DFT results

- reduced-density amorphous InGaZnO$_4$ (ρ = 5.24 g cm⁻³), O atom (neighbours Ga at 1.90 Å (which has 4 O), Ga at 1.95 Å (4 O), Zn at 2.11 Å (4 O), In at 2.27 Å (6 O)), non-defective cell, melt-quench realization 6: HSE06 ΔSCF on r2SCAN geometries (remark: not checked against measurements; a learned potential made the glass) XPS chemical shift ΔE$_b$ of the O 1s level relative to its mean in the defect-free film 0.85 eV